Simulation summary

Formula, Space group, Case, Theory, Remark, Result
AgCo, P-6m2, -, rSCAN, -, density of states within about 0.2 eV of the Fermi energy 0.488 states/eV per atom; mean Fermi velocity ⟨v_F⟩ 5.665 10⁵ m/s; spin polarization near the Fermi level -47.44 %; largest on-site spin moment 1.962 Bohr magnetons
rhombohedral Fe2CoPd intermetallic, R3m, same cell size and shape as Fe2CoNi, RPBE, -, density of states within about 0.2 eV of the Fermi energy 1.093 states/eV per atom; mean Fermi velocity ⟨v_F⟩ 2.342 10⁵ m/s; spin polarization near the Fermi level -65.48 %; largest on-site spin moment 2.717 Bohr magnetons
tetragonal LiZn4PBi2, P4/mmm, -, PBE, doubtful, density of states within about 0.2 eV of the Fermi energy 0.152 states/eV per atom
orthorhombic PtNiCu2 intermetallic, Pmm2, -, r²SCAN, -, density of states within about 0.2 eV of the Fermi energy 0.750 states/eV per atom; mean Fermi velocity ⟨v_F⟩ 3.375 10⁵ m/s; largest on-site spin moment 0.664 Bohr magnetons
cesium-I, -, -, r²SCAN, -, density of states within about 0.2 eV of the Fermi energy 1.180 states/eV per atom; mean Fermi velocity ⟨v_F⟩ 6.159 10⁵ m/s
tetragonal Ru3PtTiSi5 (ruthenium platinum titanium silicide), P4mm, same cell size and shape as Ru3PtNiSi5, optB86b-vdW, -, density of states within about 0.2 eV of the Fermi energy 0.314 states/eV per atom
ReSSe, -, ultrathin sheet, r²SCAN, -, density of states within about 0.2 eV of the Fermi energy 0.440 states/eV per atom
cubic Hf3NbN4 (hafnium niobium nitride), Pm-3m, same cell size and shape as Ti3NbN4, PBE, -, density of states within about 0.2 eV of the Fermi energy 0.331 states/eV per atom; polycrystalline shear modulus in the Voigt-Reuss-Hill approximation 215.4 GPa; Hill-averaged Young's modulus 564.3 GPa; stiffness matrix element C11 1135 GPa; stiffness matrix element C12 174.0 GPa; stiffness matrix element C44 117.5 GPa
trigonal InBSbAs, P3m1, -, LDA, -, density of states within about 0.2 eV of the Fermi energy 0.415 states/eV per atom; mean Fermi velocity ⟨v_F⟩ 7.428 10⁵ m/s
SnC, P3m1, -, r2SCAN+rVV10, -, density of states within about 0.2 eV of the Fermi energy 0.224 states/eV per atom
hexagonal Ni2In, P63/mmc, at 2 GPa, LDA, "doubtful: the average over energy may be far from the value at the Fermi level itself, and can even change the other way", density of states within about 0.2 eV of the Fermi energy 0.653 states/eV per atom
L21 LuAu2In, -, -1.5% equibiaxial strain in (001), PBE, -, density of states within about 0.2 eV of the Fermi energy 0.404 states/eV per atom; mean Fermi velocity ⟨v_F⟩ 8.808 10⁵ m/s; E_strained − E_unstrained 1.420 meV/atom; mean in-plane normal stress in the tension-positive convention -0.732 GPa
hexagonal SbNbC2, P63mc, same cell size and shape as SbVC2, LDA, -, density of states within about 0.2 eV of the Fermi energy 0.417 states/eV per atom
CSi7, R3, -, LDA, doubtful, density of states within about 0.2 eV of the Fermi energy 0.131 states/eV per atom
orthorhombic W2MoGeSi5, Fmm2, +2.4% equibiaxial strain in (001), PW91, doubtful, density of states within about 0.2 eV of the Fermi energy 0.090 states/eV per atom
tetragonal NiMo2 intermetallic, I4/mmm, same cell size and shape as TiMo2, PBE, -, density of states within about 0.2 eV of the Fermi energy 1.598 states/eV per atom